We ran r2SCAN+rVV10 on Re on W's site beside O on Se's site in free-standing monolayer 2H-WSe2 (remark: a lower bound, as the guest's own compounds aren't counted; not checked against measurements) and found that its energy of formation of the charge-neutral defect in tungsten-rich conditions, using hcp Re as the Re source and O2 gas as the O source is -0.88 eV and its energy of formation of the charge-neutral defect in selenium-rich conditions, using hcp Re as the Re source and O2 gas as the O source is -1.69 eV.
We ran rev-vdW-DF2 on Nb_S defect in a free-standing 2H-MoS2 monolayer (remark: a lower bound, as the guest's own compounds aren't counted; not checked against measurements) and found that its formation energy of the neutral defect under Mo-rich conditions, with μ_Nb referenced to bcc Nb is 2.92 eV and its formation energy of the neutral defect under S-rich conditions, with μ_Nb referenced to bcc Nb is 4.25 eV.